With PBE, we obtain for W4Mo (space group C2/m) (+2.4% biaxial strain in the (100) plane) a density of states within about 0.2 eV of the Fermi level of 0.497 states/eV per atom, an energy relative to the unstrained cell of 28.93 meV/atom and a mean in-plane stress, positive in tension of 11.60 GPa.